{"formula": "cubic CdAu3", "sg": "No. 221", "case": "at the r2SCAN equilibrium geometry", "xc": "HSE", "mean Fermi velocity [×10⁵ m/s]": 15.5}
{"formula": "PdBi", "sg": "Cmc21", "case": "r2SCAN structure, axes b < a < c", "xc": "r²SCAN", "mean Fermi velocity [×10⁵ m/s]": 7.44}